Calculated properties

formula & space group & system & method & remark & surface energy [J/m²] & measured \\
\hline
Sr3Ca2As3 & P63/mcm & (20-21) surface & r²SCAN+rVV10 & - & 0.79 & - \\
LaBiO2Se & I41/amd & (105) surface & r²SCAN & - & 0.72 & - \\
manganese aluminum silicide (MnAlSi) & No. 15 & (1 3 0) slab, spin-paired calculation & r²SCAN & - & 2.02 & - \\
W$_{5}$Ni$_{2}$Rh$_{3}$Ir$_{6}$ intermetallic & No. 6 & (0 0 1) slab, spin-paired calculation & r²SCAN & - & 2.60 & - \\
wurtzite-derived Mg$_{2}$N$_{3}$Sb (2 0 1) surface & No. 36 & - & r²SCAN+rVV10 & may be polar & 1.78 & - \\
Ga2SiS2 & R3m & (0001) surface & r²SCAN+D4 & - & 0.12 & - \\
LiRu3 & P-3m1 & (0001) surface & r²SCAN & - & 0.68 & - \\
simple hexagonal tin (0001) surface & - & - & r²SCAN+rVV10 & - & 0.65 & Sn (I41/amd): mean surface energy 0.68 J/m² (solid at melting point) \\